Calculated properties

Formula  Space group  System  Functional  Remark  Result
the reaction CHCHO* → HCO* + CH* on Ni(111)  -  -  harmonic transition-state theory on r²SCAN+rVV10//rev-vdW-DF2  the same calculation in rev-vdW-DF2 missed its lab check on barriers  log10 of the forward rate constant in s⁻¹ (200 °C) 3.4; log10 of the forward rate constant in s⁻¹ (300 °C) 5.0; log10 of the forward rate constant in s⁻¹ (400 °C) 6.2; log10 of the backward rate constant in s⁻¹ (300 °C, per site at unit coverages) 8.1
OH-terminated α-cristobalite SiO2(101) bearing 4.9 single Si–OH groups per square nanometer  -  F atom (bonded to Ti; accepting an H bond from O; one of 4 alike) of intact adsorbed TiF4, θ = 0.61 nm⁻²  HSE06 ΔSCF on r²SCAN+rVV10 geometries  its lab check passed, but had no case like this  core-level F 1s binding energy (from the vacuum level of the adsorbate-free surface, calibrated to one measured line) 690.92 eV
gas-phase GeCl4 + Al(C2H5)3 ligand-exchange product complex before dissociation into GeCl3CH2CH3 and Al(C2H5)2Cl  -  singlet state  ωB97X-D3(BJ)  -  Ge-Cl distance (bond that the reaction breaks) 3.52 Å; Ge-Cl Mayer bond order (bond that the reaction breaks) 0.06; Al-C distance (bond that the reaction breaks) 4.51 Å; Al-C Mayer bond order (bond that the reaction breaks) 0.00; Ge-C distance (bond that the reaction forms) 1.92 Å; Ge-C Mayer bond order (bond that the reaction forms) 1.06
bare RuAl(110)  -  C atom (bonded to H, 2 C and Zr; one of 5 alike) of intact adsorbed ZrCp(NMe2)3, coverage 1.00 per nm²  r²SCAN on r²SCAN+rVV10 geometries  the hole is probably overscreened in this small cell; a charge-transfer final state, so the main line may lie higher  Bader charge of C (with the core hole, counting its charge) -1.28 e; adsorbate's gain of Bader electrons with the core hole (which overstates the charge transfer) 0.78
amorphous InGaZnO4 of low density (5.53 g/cm³)  -  Zn atom (neighbours O at 1.87, 1.91, 2.09 and 2.35 Å; H at 1.82 Å; nearest metal Ga at 3.08 Å; 1.82 Å from the defect) at interstitial H (charge 0; as H on metal; nearest metals Zn at 1.8 Å, Zn at 1.8 Å, Zn at 3.4 Å, Zn at 3.4 Å and Ga at 3.5 Å)  LAK on r²SCAN geometries  a learned potential made the glass; the isotropic part lacks core polarization; this form is never the stable one in HSE06  isotropic ⁶⁷Zn hyperfine coupling -52.9 MHz; principal ⁶⁷Zn hyperfine value (smallest in size) -36.0 MHz; principal ⁶⁷Zn hyperfine value (middle in size) -53.4 MHz; principal ⁶⁷Zn hyperfine value (largest in size) -69.3 MHz
O replacing N in the TiN(001) / a-ZrO2 / TiN(001) stack with 5.2 O atoms per nm² in excess  -  6-fold Ti-coordinated site in the electrode, 4.3 Å from interface 1, 8.6×10¹³ cm⁻²  r2SCAN  one site in one model; not checked against measurements  formation energy at the electrode's Fermi level (against O2 molecules and N2 molecules) -1.55 eV
the Σ9 (221)[1-10] symmetric tilt grain boundary in diamond-cubic Si  -  -  RPA  not checked against measurements; a coarse k-mesh  grain boundary energy 0.255 J/m²
surface reaction CH2OH_ads → CH2_ads + OH_ads at the Al/Co-terminated (110) surface of CoAl  -  -  RPBE//rev-vdW-DF2  not checked against measurements  reaction energy (each species adsorbed separately) -0.71 eV
the reaction H2* → 2 H* on Mo(110) precovered with 2.9 (CH3)3CN per nm²  -  1.75 nm² cell  RPBE//rev-vdW-DF2  the clean surface's cell may differ in width  energy of the transition state less that on the clean surface, both relative to the gas 0.12 eV
interstitial S inside the layer of free-standing monolayer TiS3  -  -  rev-vdW-DF2  the same atoms are lower as another defect; such values missed their lab check  transition level above valence band (+2/+1) -0.57 eV; transition level below conduction band (+2/+1) 0.87 eV; transition level relative to the vacuum level (+2/+1) -6.15 eV
substitutional W at the Ti site 1.3 Å below the Al-terminated γ-TiAl(110) surface  -  indexed on the four-atom unit cell  BEEF-vdW on rescaled rev-vdW-DF2 geometries  the same calculation in rev-vdW-DF2 missed its lab check on pure metals  substitution energy (W taken from solid W, Ti returned to solid Ti) 0.70 eV; segregation energy (from the like site 4.2 Å deep, negative if this site is favored) 0.04 eV
AlN(0001) with 75% F coverage relative to the top-layer Al sites  -  surface Al atom (bonded to 3 N, and to Cl of the adsorbate; 1.7 Å below the adsorbate-free surface's top heavy atom) beside reacted AlMe2Cl (split into C2H6Al (on Al and F) and Cl (on Al)), θ = 1.00 nm⁻²  HSE06 ΔSCF on r²SCAN+rVV10 geometries  its lab check passed, but had no case like this; the slab has an unscreened polarization field; the slab's own field lowers the top's lines by roughly 0.55 eV against the substrate's; its calibration, in a metal, may not carry over; other products may be lower  core-level Al 2p3/2 binding energy (from the vacuum level of the adsorbate-free surface, calibrated to one measured line) 79.93 eV
the reaction hfac* + CH3CH2OH* → Hhfac* + CH3CH2O* on Cu(111)  -  Hhfac: hexafluoroacetylacetone (enol), hfac: hexafluoroacetylacetonate  rev-vdW-DF2  -  O-H distance in the transition state (breaking bond) 1.36 Å; O-H distance in the transition state (forming bond) 1.12 Å; magnitude of the transition state's imaginary frequency (rigid slab) 538 cm-1; net Bader charge on the adsorbate in the transition state -1.21 e; zero-point correction to the forward barrier -0.13 eV
A-lanthanum sesquioxide  -  defect pair of H in an interstitial position and an O monovacancy, charge -2, spin 3/2, on the O site with 4 La at a mean 2.39 Å, about C3v symmetry, nucleus: H with 4 La at 2.33 to 2.44 Å, part of the defect, 3.63 Å from the atom with the most spin  PBEsol on HSE06 geometries  the ground state is unsure  isotropic ¹H hyperfine coupling a -6.48 MHz; axial ¹H hyperfine coupling b (A∥ = a + 2b) 1.71 MHz; net spin on the atom (in its Voronoi cell) 0.291 electrons
O-deficient, Mg-doped monoclinic ZrO2 (P21/c), 3.12% of cation sites holding Mg and 1.56% of O sites empty for charge neutrality  -  epitaxial constraint: polar phase (111), biaxial strain 0%, orientation of lowest energy for this phase, 1 SQS, Zr31MgO63  r²SCAN+rVV10  the monoclinic phase is strongly distorted  effective coordination number of Mg 4.8; mean bond length of Mg 2.083 Å; effective coordination number of Zr 6.2; mean bond length of Zr 2.131 Å; effective coordination number of O 3.2; mean bond length of O 2.132 Å
In0.5Ga0.5P(001)-2×2:H  -  reaction Al(CH3)3(g) + H* → Al(CH3)2* + CH4(g) (exchange with a surface group; the molecule's C atom bonds to the surface group's H atom, and the rest of the molecule stays on the surface) at a surface P atom, a single H on every dimer, surface cell of 1.28 nm²  transition-state theory on HSE06-D3(BJ)//r²SCAN+rVV10  not checked against measurements; one random arrangement of the alloy  log10 of the rate of crossing the barrier in s⁻¹ (from the gas at 1 Torr, per free site, 400 °C) 3.7; log10 of the rate of crossing the barrier in s⁻¹ (from the gas at 1 Torr, per free site, 550 °C) 3.2; log10 of the rate of crossing the barrier in s⁻¹ (from the gas at 1 Torr, per free site, 700 °C) 2.8; log10 of the rate constant of crossing the barrier in s⁻¹ (from the adsorbed state, 400 °C) 7.0; log10 of the rate constant of crossing the barrier in s⁻¹ (from the adsorbed state, 550 °C) 8.1; log10 of the rate constant of crossing the barrier in s⁻¹ (from the adsorbed state, 700 °C) 8.9
dissociative ionization of gaseous Ga(O2CH)3 to Ga(O2CH)2⁺ + O2CH + 2e⁻ by electron impact  -  -  B2GP-PLYP-D3(BJ)//ωB97X-D3(BJ)  not checked against measurements  thermochemical threshold energy at 0 K 11.87 eV
metallic silver  Fm-3m  self-supporting film (orientation (110), thickness 1.74 nm), thickness 12 ML, temperature 300 K, current direction [1-10]  PBEsol + non-self-consistent spin-orbit coupling on rescaled r²SCAN geometries  not checked against measurements  ballistic conductance per width (Fermi level shifted by -0.2 eV) 20.5 G₀/nm; ballistic conductance per width (Fermi level shifted by -0.1 eV) 21.0 G₀/nm; ballistic conductance per width (Fermi level shifted by +0.1 eV) 21.5 G₀/nm; ballistic conductance per width (Fermi level shifted by +0.2 eV) 21.2 G₀/nm
adlayer of dmpd on Ru(0001)  -  1.02 nm² cell, dmpd: 2,4-dimethylpentadienyl  rev-vdW-DF2  not checked against measurements  mean formation energy per adsorbate (1.0 per nm², against CH4(g) and H2(g)) 3.94 eV; mean formation energy per adsorbate (2.0 per nm², against CH4(g) and H2(g)) 4.38 eV; mean formation energy per adsorbate (2.9 per nm², against CH4(g) and H2(g)) 5.19 eV; mean formation energy per adsorbate (3.9 per nm², against CH4(g) and H2(g)) 5.71 eV
bilayer of α-In2Se3-type Ga2Se3 (fourfold side up) on α-In2Se3-type Ga2Se3 (fourfold side down) in AbBcA CaBbC stacking  -  stacking written from the bottom layer up, anion sites capitalized  HSE06-D3(BJ) on r²SCAN+rVV10 geometries  not checked against measurements; sensitive to the layer spacing, which this method didn't relax  energy relative to AbBcA BcAaB stacking 18.52 meV per unit cell
Be-Ge co-doped wurtzite AlN with 4.17% Be and 4.17% Ge on the cation sites  -  cell and ions relaxed to zero stress, one Al44Be2Ge2N48 SQS cell, single ferroelectric domain  HSE06  the same calculation in r2SCAN+rVV10 missed its lab check  piezoelectric constant d33 5.0 pm/V; piezoelectric constant d31 -2.0 pm/V; piezoelectric constant d15 -2.4 pm/V; piezoelectric constant d33,f of a clamped film (along c) 3.85 pm/V
a free-standing (110) film of 3 cation layers cut from α-PbO2-type (Pbcn) GeO2  -  indexed on a 4.3 × 5.3 × 4.8 Å cell, bare  r²SCAN+rVV10  not checked against measurements  mean bond length in cation layer 1 (counted from the surface, mean of both faces) 1.868 Å; mean bond length in cation layer 2 (counted from the surface, mean of both faces) 1.885 Å
Hf2CuSb3  P-4m2  r2SCAN structure  HSE06  -  product ρλ of resistivity and mean free path (constant mean free path, along a) 16.1 ×10⁻¹⁶ Ω m²; product ρλ of resistivity and mean free path (constant mean free path, along c) 60.8 ×10⁻¹⁶ Ω m²; product ρλ of resistivity and mean free path (constant mean free path, from the conductivity's mean over directions) 21.3 ×10⁻¹⁶ Ω m²
nickel monosilicide  Pnma  self-supporting film (orientation (001), thickness 0.84 nm), atomic layers: 12, termination: Si on Ni (both surfaces), as-cut outer layer spacing: 0.59 Å, adsorbate: H (ordered, top surface), coverage: 5.9 atoms/nm², temperature: 300 K, current direction: [100]  r2SCAN  not checked against measurements  ballistic conductance per width (Fermi level shifted by -0.2 eV) 3.92 G₀/nm; ballistic conductance per width (Fermi level shifted by -0.1 eV) 4.53 G₀/nm; ballistic conductance per width (Fermi level shifted by +0.1 eV) 3.38 G₀/nm; ballistic conductance per width (Fermi level shifted by +0.2 eV) 3.19 G₀/nm
ligand substitution reaction [Mo(H2O)6]³⁺ + NH3 → [Mo(NH3)(H2O)5]³⁺ + H2O in water  -  -  ωB97M-V/SMD//B3LYP-D4 with no outer waters  this method missed its lab check; the method's mean absolute error on like measurements is 8.1 log units  log10 of the binding constant at 25 °C 8.0; standard Gibbs energy of reaction at 25 °C -45.8 kJ/mol
aqueous cleavage of the Si-O bond of Si(OSiH3)2(CH3)-OSiH3 (a cluster model of a low-k organosilicate) by acetic acid  -  1 M etchant, 3 more waters treated explicitly, associative channel, distinct from the lowest-lying path found  ωB97M-V/SMD//B3LYP-D4  this method missed its lab check  Gibbs energy barrier at 25 °C (largest rise from the reactants or any minimum reached first) 100.6 kJ/mol
reaction SnCl4(g) + SiH4(g) → Sn(SiH3)Cl3(g) + HCl(g)  -  -  ωB97X-D3(BJ)  -  Sn-Si distance (new bond in the first product) 2.53 Å; Sn-Si Mayer bond order (new bond in the first product) 0.89; Hirshfeld charge on the Sn in the first product 0.44 e; H-Cl distance (new bond in the second product) 1.28 Å; H-Cl Mayer bond order (new bond in the second product) 0.99
single adatom of Mo on W(110) with one quarter of its top-layer sites taken by Zr  -  -  transition-state theory on r²SCAN+rVV10  not checked against measurements; the added element's arrangement is assumed  rate per path of hopping in the easiest direction (25 °C) 1.2e-23 s⁻¹; rate per path of hopping in the easiest direction (100 °C) 1.9e-16 s⁻¹; rate per path of hopping in the easiest direction (250 °C) 3.3e-08 s⁻¹; rate per path of hopping in the easiest direction (400 °C) 0.0012 s⁻¹
Ta5B6  Cmmm  r2SCAN-optimized geometry with lattice parameters a < c < b  r2SCAN  -  ballistic conductance per area (across the (111) plane) 0.575 ×10¹⁵ S/m²
monoclinic HfO2  P21/c  interstitial N, charge +1, C1 symmetry, local vibrational mode: the only one  r2SCAN  -  share of the mode's kinetic energy (on the defect's N) 0.51; share of the mode's kinetic energy (on an O 1.46 Å from the defect's N) 0.33; share of the mode's kinetic energy (on an O 1.53 Å from the defect's N) 0.11
Cu substituting for Al at the coincidence interface of Al3Sc(111) with O-terminated α-quartz SiO2(0001)  -  substituting on the most open Al site, one solute atom per 0.87 nm², matched at 3:4 surface cells, rotated by 30°, SiO2 strained by 1.7% and 1.7%  r2SCAN  not checked against measurements; an idealized interface, with no sites tried inside the SiO2; the partner has distorted; a lower structure may exist  segregation energy from a substitutional site in bulk Al3Sc (negative if bound) 0.43 eV
amorphous SiBCN with 8 at.% H (Si28B24N54C8H10 model)  -  reaction Si-N + H2O → Si-OH + H-N of one molecule with one Si-N bond, at one 1.72 Å bond picked as typical, with the attacked Si bonded to 3 N and 1 C, and the leaving N to 1 B and 2 Si at angles of 108° and 117° to the bond, at the transition state  r²SCAN+rVV10  the glass is a bond-switching model; other bonds change too; the attacked bond doesn't fully break  Bader charge of the attacked Si 3.00 e; Bader charge of the leaving N -2.15 e; Bader charge of the molecule's O -1.40 e; Bader charge of the transferred H 0.49 e